Compound	Space group	Case	Functional	Remark	Result
CF2 adsorbed on bare monoclinic WO3(001)	-	coverage 0.92 per nm², intact	r2SCAN+rVV10	a self-trapped state could be lower; the gap nearly closes, so it's sensitive to the cell and method	Bader charge on the adsorbate (net, positive for electron loss) 1.10 e; adsorption-induced vacuum level shift -0.14 eV; modulus of the adsorbate's Hirshfeld-projected spin magnetic moment 0.00 Bohr magnetons
Br abstraction from adsorbed Al(CH₃CH(CH₂)CH₃)2Br, yielding Al(CH₃CH(CH₂)CH₃)2* + Br*, on the Al-terminated (110) surface of D023 ZrAl₃	-	-	optB88-vdW//rev-vdW-DF2	this method puts whole depositions too far uphill	ΔE_rxn (species adsorbed separately) -0.12 eV
HfZrO4	Pc	Sr on Hf's site next to interstitial H, polar orthorhombic phase, Hf and Zr in alternate (001) planes, charge 0, spin 1/2, about C1 symmetry, nucleus: Hf with 7 O at 2.03 to 2.25 Å, 2.09 Å from the atom with the most spin	PBEsol on HSE06 geometries	this charge is never the stable one; the isotropic part lacks core polarization	¹⁷⁷Hf isotropic hyperfine parameter a_iso -18.3 MHz; ¹⁷⁷Hf anisotropic hyperfine parameter b (A∥ = a + 2b) -0.76 MHz
freestanding (011)-oriented ZrO₂ thin film 12 cation layers thick, cut from the ferroelectric orthorhombic Pca2_1 phase	-	polar axis c, with 3 H2O taken up on each face and 1 × (H⁺ taken off on the positive face and H⁺ added on the negative face) per 38 Å² cell	r2SCAN+rVV10	not checked against measurements; some molecules are loosely bound and turn easily; sensitive to the arrangement of H; the k-mesh can miss a band edge	IP (P⁻ surface) 6.64 eV; E_ea (positively polarised face) 1.67 eV; electron affinity (EA) on the face with negative polarisation charge 2.25 eV
wurtzite Al₀.₆₇Sc₀.₃₃N co-doped with Zn (2.08% of cation sites) and Si (2.08% of cation sites)	-	stress-free, one quasi-random Al30Sc16SiZnN48 cell, lowest unconstrained path found for polarization reversal in 48 formula units	PBEsol	not checked against measurements	polarisation switching barrier 59.2 meV per formula unit
NbAs (niobium arsenide)	I4₁md	substrate-free layer, 1.81 nm thick, parallel to the (112) plane, 16 atomic layers, unlike faces with the top one Nb-terminated, 300 K, current along [1-10]	r2SCAN	not checked against measurements; magnetic here, unlike the bulk, perhaps spuriously; functionals differ widely on its moments; another spin state competes; the density wasn't fully converged	Sharvin conductance per unit width with E_F shifted by -0.2 eV 1.55 G₀/nm; Sharvin conductance per unit width with E_F shifted by -0.1 eV 1.58 G₀/nm; Sharvin conductance per unit width with E_F shifted by +0.1 eV 2.10 G₀/nm; Sharvin conductance per unit width with E_F shifted by +0.2 eV 3.26 G₀/nm
the reaction N2H4* → NH2NH* + H* on Ir(111) precovered with 3.1 acac per nm²	-	1.61 nm² cell, acac: acetylacetonate	harmonic transition-state theory on rev-vdW-DF2	this method missed its lab check on clean surfaces' barriers; the layer rearranges into a lower form than its reference; the layer rearranges into a higher form than its reference, and a lower one may exist; the layer has a lower arrangement that the search missed; the barrier may be too high, as the path starts above the reactants' lowest state; the search may have missed a lower arrangement of the layer	log10 k_b (s⁻¹ per site, unit coverages) at 300 °C 8.9
gaseous [CuF]2	-	name: copper monofluoride dimer	binary-encounter-Bethe (BEB) theory on G0W0 levels//ωB97X-D3(BJ)	not checked against measurements	maximum total ionisation cross section by electron impact 10.7 Å²; electron impact energy at maximum σ_ion 130 eV
C	Fd-3m	Ti on C's site, net spin 0 μB at charge 0 and 1 μB at charge -1	HSE06	such values missed their lab check	emission linewidth at 0 K for electron capture by the 0 charge state 0.19 eV
HfO₂ (hafnium oxide)	Pca2₁	N atom occupying an O lattice site neighboring an Al atom occupying a Hf lattice site, charge +3, spin 1/2, on the O site with 3 Hf at a mean 2.10 Å, about C1 symmetry, nucleus: O with 1 Al at 1.89 Å and 3 Hf at 2.15 to 2.26 Å, 2.59 Å from the atom with the most spin	HSE06	the electron may be partly the host's own	¹⁷O isotropic hyperfine coupling constant -0.60 MHz; A_dip(¹⁷O) (A∥ = A_iso + 2A_dip) -2.10 MHz; quadrupolar coupling constant χ of oxygen-17 -1.99 MHz; EFG asymmetry (V_xx − V_yy)/V_zz 0.55; integrated spin magnetization in the atom's Voronoi volume 0.011 electrons; p-projected spin magnetization within the atom's PAW sphere 0.008 electrons
Al₂O₃ on SiO₂ (both amorphous)	-	Si atom (bonded to 4 O at 1.58 to 1.81 Å; 2.4 Å from the defect's centre; 4.5 Å into the amorphous SiO2 from the interface) at an O vacancy (charge +2; 2.9 Å into the amorphous SiO2 from the interface) in a stack	r2SCAN ΔSCF on HSE06 geometries	atoms' shifts narrowly missed their lab check; one small model of the interface; the frozen core made Si's shifts 12% too large in test molecules	Si 2p core-electron binding energy shift (ΔCEBE), zeroed at the interior average of the amorphous SiO₂ film without the defect 2.59 eV
antiparallel bilayer of CdI2-type PbCl2 midway between AbC AcB and AbC BaC stacking	-	sites lettered from the bottom, anions in capitals	r2SCAN+rVV10	not checked against measurements	relative stacking energy (AbC AcB set to zero) 28.38 meV per unit cell; van der Waals gap (distance between facing atomic planes) 2.915 Å
InGaZnO₄ quenched into the amorphous state at 3 K ps⁻¹	-	O atom (bonded to 2 In, 1 Ga and 1 Zn; 3.94 Å from the defect) at an O vacancy with one H 4.4 Å away (charge +1; as H on metal; the missing O was bonded to 2 Ga and 1 Zn; the metals nearest to the vacant site are Ga at 1.8 Å, Ga at 2.0 Å, Zn at 2.7 Å, Zn at 2.9 Å and Zn at 3.2 Å)	HSE06 on r2SCAN geometries	such values missed their lab check; a learned potential made the glass; the sign means little, as η is near 1	¹⁷O quadrupolar coupling constant C_Q 2.57 MHz
CH₃OH adsorbate on Ru(10-15) predosed with 0.6 p-cymene per square nanometre	-	1.69 nm² cell, cymene: p-cymene	RPBE//rev-vdW-DF2	the same calculation in rev-vdW-DF2 missed its lab check on clean surfaces; the search may have missed a lower arrangement of the layer; the clean surface's cell may differ in width	change in adsorption energy relative to the clean surface (positive = weaker binding) 0.11 eV
amorphous Ga₂O₃	-	Ga atom (bonded to 4 O and 1 H; to 5 O without the defect; 1.93 Å from the defect) at an O vacancy with one H 2.9 Å away (charge -1; as H on metal; the missing O was bonded to 3 Ga; the metals nearest to the vacant site are Ga at 1.3 Å, Ga at 1.6 Å, Ga at 2.6 Å, Ga at 3.5 Å and Ga at 3.5 Å)	HSE06 on r2SCAN geometries	such values missed their lab check; a learned potential made the glass; metals trap two of the electrons	quadrupole interaction constant C_Q of the ⁷¹Ga nucleus -21.4 MHz
intermetallic IrAl	Pm-3m	one Br atom captured by the Ir monovacancy, Br next to 8 Al and 5 Ir, including the vacancy's formation, Br taken from HBr with release of H2, removed Ir referred to the pure element	r2SCAN	not checked against measurements; the real crystal is probably full of vacancies, unlike this ideal one	solution energy E_sol excluding zero-point energy 6.95 eV; ZPE-corrected solution energy 6.94 eV
first transition state in the aqueous oxidation of the Si-H bond of SiH(SiH3)2-H (a cluster model of silicon) by HO2⁻	-	2 further explicit waters, etchant at 1 mol/L, multistep oxidation; at this point: Si-O forms	ωB97M-V/SMD//B3LYP-D4	-	Si-H Wiberg bond order (bond to the leaving group) 0.84; IAO-derived charge of the silicon center 0.28 e; charge of the departing H atom in the intrinsic atomic orbital basis -0.22 e; WBI(Si–O, forming) 0.17
NiSi₂ (nickel silicide)	Fm-3m	one N atom captured by the Si monovacancy, N next to 3 Si and 1 Ni	r2SCAN	-	ħω_min of the three N normal modes (frozen host) 53 meV; N vibrational energy ħω (middle of three modes, frozen host lattice) 81 meV; energy of the highest of the three local vibrational modes of N in a frozen host lattice 90 meV
the reaction Al(CH3)2Cl* → Al(CH3)2* + Cl* on Al/Ni-terminated NiAl(110) precovered with 22.4 Ni per nm²	-	0.94 nm² cell	optB88-vdW//rev-vdW-DF2	this method puts whole depositions too far uphill; the surface itself rearranges; the program warned about an electronic state; the layer rearranges into a higher form than its reference, and a lower one may exist; an adsorbed state may be short-lived; the layer rearranges into a lower form than its reference	ΔE_rxn (species adsorbed separately) 0.12 eV
bare GaN(10-10)	-	C atom (in C4H13N2Si; bonded to 3 H and N; C-N 1.49 Å; one of 2 alike) of reacted SiH(NMe2)3 (split into C4H13N2Si (on Ga and N) and C2H6N (on Ga)), coverage 1.01 per nm²	HSE06 ΔSCF on r2SCAN+rVV10 geometries	not checked against measurements; other products may be lower	ΔBE(C 1s) vs. C bonded to 3 H and N in SiH(NMe2)3(g) -0.09 eV
H interstitial in amorphous In-Ti-O (In:Ti = 5:1)	-	155-atom sample no. 4	HISS	a learned potential made the glass; the activation energy is too high, to judge by measurements on In-Ga-Zn oxides	long-range E_m from the lowest-energy site in the +1 charge state 1.14 eV
rutile SnO2	P42/mnm	F on O's site next to In on Sn's site, charge +1, spin 1/2, about Cs symmetry, nucleus: Sn with 6 O at 2.05 to 2.08 Å, 4.87 Å from the atom with the most spin, mean of 2 alike	HSE06	the isotropic part lacks core polarization	tin-119 hyperfine tensor eigenvalue with the smallest absolute value 12.2 MHz; A(¹¹⁹Sn) principal value (middle in magnitude) 14.6 MHz; principal ¹¹⁹Sn hyperfine coupling constant of largest magnitude 14.6 MHz
non-crystalline In-Zn oxide of metal composition In:Zn = 2:1	-	In atom (with a share of the trapped electrons; neighbours O at 2.08, 2.15, 2.19 and 2.35 Å; nearest metal In at 2.93 Å; 2.26 Å from the defect) at interstitial H (charge -1; as a hydroxyl; nearest metals Zn at 2.2 Å, In at 2.3 Å, In at 2.4 Å, In at 2.6 Å and Zn at 2.7 Å)	r2SCAN	not checked against measurements; a learned potential made the glass; it may ionize in a larger cell; metals trap two of the electrons, and in HSE06 such forms are almost never as stable as charge +1; includes a lasting rearrangement of the glass; without the cell's charged background, about 0.2 eV higher per unit of positive charge; with the core hole its sign may differ	initial-state In 1s core-level binding energy shift relative to the In average in the defect-free film 0.09 eV; In 1s binding energy shift without final-state effects, relative to the same atom in the absence of the defect 0.40 eV
the reaction Ti(N(CH3)2)4(g) + SiH4(g) → TiSi(s) + 4 CH3NCH2(g) + 4 H2(g)	-	-	r2SCAN+rVV10//rev-vdW-DF2	this method missed its lab check, putting depositions too far uphill	ΔE_rxn (electronic) 5.45 eV; ΔG_rxn (200 °C, each gas at 1 bar) 0.90 eV; ΔG_rxn (300 °C, each gas at 1 bar) 0.10 eV; ΔG_rxn (400 °C, each gas at 1 bar) -0.70 eV
non-crystalline Ga-Zn oxide of metal composition Ga:Zn = 2:1	-	O atom (bonded to 2 Ga and 1 Zn; 2.81 Å from the defect) at interstitial H (charge -1; as H on metal; nearest metals Ga at 1.7 Å, Ga at 1.8 Å, Zn at 2.7 Å, Zn at 3.0 Å and Ga at 3.1 Å)	r2SCAN	such values missed their lab check; a learned potential made the glass; usually not the lowest form at this charge	¹⁷O quadrupolar coupling constant C_Q 5.26 MHz; electric-field-gradient (EFG) asymmetry η 0.78
SiH₂-Si bond along an edge of a ten-atom silicon cage with H caps, as on Si(100), under aqueous peracetic acid/HF oxidation	-	3 further explicit waters, etchant at 1 mol/L, its parts already together, an alternative to the lowest path found, one-step oxidation	r2SCAN-D4/SMD//B3LYP-D4	this method missed its lab check	overall free-energy barrier ΔG‡ (25 °C, largest climb from the reactants or any earlier minimum) 84.8 kJ/mol
NiSi (nickel silicide)	Pnma	vacancy-assisted Rh migration, starting from Rh on Si's site and a vacancy of Si, whose lowest pair has Rh moved to Ni's site, axes b < a < c, rich limits set by the pure elements or spontaneous vacancies, ignoring other compounds	r2SCAN	this method missed its lab check; may not be converged with the cell's size; an upper bound; diffusion in real samples may be far faster	diffusion activation energy at the equilibrium vacancy concentration under Ni-rich conditions 1.46 eV; diffusion activation energy at the equilibrium vacancy concentration under Si-rich conditions 2.41 eV
non-crystalline In-Zn oxide of metal composition In:Zn = 1:5	-	Zn atom (bonded to 4 O; 3.12 Å from the defect) at interstitial H (charge -1; as a hydroxyl; nearest metals Zn at 2.3 Å, Zn at 2.3 Å, Zn at 2.5 Å, Zn at 2.5 Å and In at 2.6 Å)	r2SCAN	such values missed their lab check; a learned potential made the glass; it may ionize in a larger cell; metals trap two of the electrons, and in HSE06 such forms are almost never as stable as charge +1	⁶⁷Zn NQCC (C_Q) 36.2 MHz; electric-field-gradient (EFG) asymmetry η 0.13
Ag	Fm-3m	1/2⟨110⟩ edge dislocation with an Ag interstitial, Burgers vector 1/2⟨110⟩, line along ⟨112⟩, glide plane (111), one defect per 9.9 Å of line	PBEsol	the same calculation in r2SCAN missed its lab check; may not be converged with the cell's size	binding energy to the dislocation (positive = attractive) 1.89 eV
perfect crystal of C11b MoSi2	-	pulled normal to (101) at 0 K with the lateral lattice held and no shear, in its smallest cell, which allows no slip, tension positive	r2SCAN	-	σ_nn(ε = 0%) 0.0 GPa; σ_nn(ε = 3%) 12.2 GPa; σ_nn(ε = 6%) 22.2 GPa; σ_nn(ε = 9%) 30.0 GPa; σ_nn(ε = 12%) 35.9 GPa; σ_nn(ε = 15%) 40.0 GPa
corundum (Al₂O₃)	-	H interstitial neighboring a Ga atom occupying an Al lattice site, net spin 1 μB at charge -2 and 0 μB at charge -3, in a metastable form at charge -3	DD-r2SCAN	the pair isn't bound at some charges; such values missed their lab check	Franck–Condon energy E_FC in final charge state -2, from the ground-state geometry of initial charge state -3 1.59 eV; mean number of phonons emitted (Huang–Rhys factor) on relaxing in charge state -2 from the charge -3 geometry 23; effective phonon energy ħΩ in charge state -2, along the -2/-3 configuration coordinate 61 meV; Franck–Condon energy E_FC in final charge state -3, from the ground-state geometry of initial charge state -2 1.51 eV; mean number of phonons emitted (Huang–Rhys factor) on relaxing in charge state -3 from the charge -2 geometry 23; effective phonon energy ħΩ in charge state -3, along the -2/-3 configuration coordinate 58 meV
added Ga atom in a-LaAlO₃	-	charge +3, Fermi level at mid-gap, mean over cells' lowest sites	r2SCAN+rVV10 on r2SCAN geometries	not checked against measurements; a learned potential made the glass; the glass settled further in some cells	E_sol (ref. bulk Ga) -0.20 eV; insertion energy relative to an isolated Ga atom -3.23 eV